We ran LAK ΔSCF on r2SCAN geometries on an O atom (of a hydroxyl; neighbours Ga at 1.87 Å (which has 4 O), In at 2.14 Å (6 O); H at 1.022 Å; 1.02 Å from the defect) at interstitial H (charge +1; as a hydroxyl; nearest metals Ga at 2.3 Å, Zn at 2.5 Å, Zn at 2.7 Å, In at 2.8 Å and In at 3.5 Å) in InGaZnO4 (amorphous, quench rate = 270 K/ps) (remark: a learned potential made the glass; includes a lasting rearrangement of the glass; without the cell's charged background, about 0.2 eV higher per unit of positive charge) and found that its core-level O 1s binding-energy shift (relative to its element's mean in the defect-free film) is 1.00 eV.